DFT results

Formula	Space group	Theory	Remark	Formation energy [eV per atom]
Sb₄SSe₃Te₂	Cm	r²SCAN+D3(BJ)	-	-0.2
Mo₃TlTe₃	P6₃/m	DFT-PBE	-	-0.3
GeSi₂N₄	P2₁/m	MACE-MPA-0+D3(BJ) (machine-learned potential)	-	-0.9
Ge3SiC	Cm	DFT-PBE	doubtful: it includes the strain energy of another functional's geometry	0.3
Ca3Si5Ge	R3	DFT-PBE	-	-0.4
Pt₃SSe₅	Cm	PET-OMAD-S (machine-learned potential)	doubtful: it includes the strain energy of another functional's geometry	-0.4
Hg₃Zn₂SeTe₄	Cm	DFT-PBE	-	-0.3
MgCdZn₂Te₄	Cm	DFT-PBEsol	-	-0.5